VSi₂ [P6₂22, #180], Pᵢ, most stable site, P next to 4 Si and 4 V, P taken from P2 gas / r2SCAN+rVV10 on rescaled r2SCAN geometries (remark: not checked against measurements) / solution energy without ZPE correction: 2.92 eV / dissolution energy with r2SCAN zero-point correction: 2.97 eV
La_i in amorphous Pd₈₀Si₂₀, relaxed from the largest voids, mean over sites / RPBE on r2SCAN geometries (remark: not checked against measurements; a learned potential made the glass) / E_sol vs. bulk La: -1.87 eV
Mo_i in amorphous Ge₂As₃Se₅, charge +1, Fermi level at mid-gap, mean over cells' lowest sites / DD-PBE0 on r2SCAN geometries (remark: not checked against measurements; a learned potential made the glass; the guest binds to a flaw of the glass in some cells) / solution energy (atomic Mo reference): -4.87 eV
amorphous TiSi2O6, one NH3 molecule, at one cell's lowest site, centred 2.3 Å from the nearest atom of the undisturbed glass, closest contact H to O 1.78 Å / rev-vdW-DF2 on r2SCAN+rVV10 geometries (remark: not checked against measurements; a learned potential made the glass; bonds of the glass change; counted from a lower form of the glass) / solution energy (relative to the free gas, negative if bound): -1.22 eV